freestanding (011)-oriented Hf₀.₅Zr₀.₅O₂ thin film 8 cation layers thick, cut from the ferroelectric orthorhombic Pca2_1 phase, polar axis c, Hf and Zr in alternate planes, with 1 × (NH2⁻ added on the positive face and H⁺ added on the negative face) per 37 Å² cell; PBEsol on r2SCAN+rVV10 geometries (remark: not checked against measurements; rough, as the bare film leaves this phase); reaction energy relative to the bare film per pair of charges added to the surfaces, with uptake of NH₃ (negative if favorable): -0.253 eV
unsupported (110) nanosheet comprising 6 cationic layers of t-HfO₂ (P42/nmc), indexed on a 3.6 × 3.6 × 5.2 Å cell, with 1 × (3 O replaced by 2 N) on each face per 26 Å² cell; r2SCAN+rVV10 (remark: not checked against measurements; it may have no barrier to the lower form; the bare film was held to its symmetry; only metastable); energy of the substituted film plus released H₂O minus that of the bare film plus consumed NH₃, per 3 O replaced by 2 N: 4.910 eV; ionization energy shift with respect to the bare film (referenced to the bulk band edge, average of both faces): 0.20 eV
unsupported (110) nanosheet comprising 2 cationic layers of t-ZrO₂ (P42/nmc), indexed on a 3.6 × 3.6 × 5.2 Å cell, with 2 H2O taken up on each face per 26 Å² cell; PBEsol on r2SCAN+rVV10 geometries (remark: the same calculation in r2SCAN+rVV10 missed its lab check; the bare film was held to its symmetry); binding energy per adsorbed H₂O relative to the pristine film (negative for favorable binding): -2.335 eV